DFT results

NH2/NH-terminated β-Si3N4(0001) (6.0 NH2 nm⁻², 6.0 NH nm⁻²), reaction N-H* + SiCl4 → N-SiCl3* + HCl (first ligand exchange), 1.50 nm² cell; rev-vdW-DF2//r2SCAN+rVV10 (remark: not checked against measurements); adsorption energy prior to reaction, negative for binding: -0.36 eV; reaction energy from separated reactants to separated products: -0.29 eV; E_rxn with the gaseous product still adsorbed, relative to the separated reactants: -0.15 eV; ΔE_des of the gaseous product: -0.14 eV
B + Sr system (two neutral atoms in free space), lowest electronic state found, head-on collision, by centre-of-mass energy; scalar-relativistic CCSD(T) (remark: not checked against measurements); minimum interatomic separation R_min in a collision at 1 eV: 1.970 angstrom; minimum interatomic separation R_min in a collision at 3 eV: 1.759 angstrom; minimum interatomic separation R_min in a collision at 10 eV: 1.384 angstrom; minimum interatomic separation R_min in a collision at 30 eV: 1.093 angstrom; minimum interatomic separation R_min in a collision at 100 eV: 0.818 angstrom; minimum interatomic separation R_min in a collision at 300 eV: 0.576 angstrom
gas-phase dissociative ionization e⁻ + AlMe2(OEt) → AlMe(OEt) + CH3⁺ + 2 e⁻; CCSD(T)//ωB97X-D3(BJ) (remark: not checked against measurements); minimum energy thermochemically required for the reaction at 0 K: 13.34 eV
the reaction CH3N* → CH3* + N* on Si-terminated Mo5Si3(110); harmonic transition-state theory on r2SCAN+rVV10//rev-vdW-DF2 (remark: the same calculation in rev-vdW-DF2 missed its lab check on barriers); log10(k_1/s⁻¹), forward step, T = 200 °C: -11.2; log10(k_1/s⁻¹), forward step, T = 300 °C: -6.8; log10(k_1/s⁻¹), forward step, T = 400 °C: -3.8; 300 °C reverse rate constant per site at unit coverages, log10(k/s⁻¹): -6.5
gas-phase reaction MoEt4 → MoHEt3 + C2H4; transition-state theory on ωB97M(2)//PBE0-D3(BJ) (remark: not checked against measurements; the saddle lies below the separated products); log10 of the first-order rate coefficient at the high-pressure limit, in s⁻¹, at 200 °C: -2.5; log10 of the first-order rate coefficient at the high-pressure limit, in s⁻¹, at 300 °C: 0.1; log10 of the first-order rate coefficient at the high-pressure limit, in s⁻¹, at 400 °C: 1.9
CH2NC adsorbed on the Ni/Si-terminated NiSi(111) surface; RPBE//rev-vdW-DF2 (remark: the same calculation in rev-vdW-DF2 missed its lab check); energy of formation from CH4(g), NH3(g) and H2(g): 3.73 eV
Mg-substituted GaN (P63mc, Ga-site dopant fraction 2.08%, dopant density 9.2×10²⁰ cm⁻³), periodic array of neutral dopants, at the undoped r2SCAN lattice, no spin-orbit coupling; HSE06 on r2SCAN geometries (remark: not checked against measurements); E_VBM − E_F (pristine host, rigid bands, equal hole concentration): 0.138 eV; D(E_F) for rigid bands of the pure host at matched hole density: 1e+22 per eV per cm³
Si-Ge bond breaking by HF(aq) in SiGe modeled as a SiH(GeH3)(OH)-GeH3 cluster, 3 further explicit waters, etchant at 1 mol/L, associative path; r2SCAN-D4/SMD//B3LYP-D4 (remark: this method missed its lab check; the change with temperature is unreliable; ωB97M-V's barriers for Ge and SiGe are far above those from measured etch rates); base-10 logarithm of the per-bond Eyring rate in s⁻¹ at 80 °C and an etchant concentration of 1 mol L⁻¹: 1.6
gas-phase dissociative ionization e⁻ + W(tBu)F5 → WF5⁺ + tBu + 2 e⁻; ωB97M-V//ωB97X-D3(BJ) (remark: not checked against measurements); minimum energy thermochemically required for the reaction at 0 K: 10.85 eV
methylated silica glass (SiCOH) with equal numbers of methyl groups and Si atoms (simulation cell Si22C22O33H66), reaction Si-CH3 + NH3 → Si-NH2 + CH4 of one molecule with one Si-CH3 bond, at the bond with the lowest transition state found; rev-vdW-DF2 on r2SCAN+rVV10 geometries (remark: barely checked against measurements; the glass is a bond-switching model; probably about 0.2 eV too low, to judge by coupled cluster on molecules; the molecule may have easier ways to react); reaction barrier measured from the molecule's most stable state beside the bond: 1.86 eV
gaseous GaH2Et, name: ethyldihydridogallium; ωB97X-D3(BJ); zero-point vibrational energy (ZPVE): 2.121 eV
Ru (P63/mmc), randomly placed P atoms on Ru sites, 3.1 per 100 lattice sites; GGA-PBEsol; typical nearest-neighbor distance d(P–P): 3.82 angstrom; typical nearest-neighbor distance from P to Ru: 2.54 angstrom; typical nearest-neighbor distance d(Ru–Ru): 2.61 angstrom